Zn2Au5Pt in No. 166, dopants far apart by r²SCAN => shortest distance between the two Pt atoms 5.141 Å
Zn4PtPd12La6 in No. 38, near pair by r²SCAN => shortest distance between the two Pt atoms 4.492 Å
Rh5PtNb2 in No. 42, near pair by r²SCAN => shortest distance between the two Pt atoms 2.760 Å
Al4Au7PtHf4 in No. 44, near pair by r²SCAN => shortest distance between the two Pt atoms 3.742 Å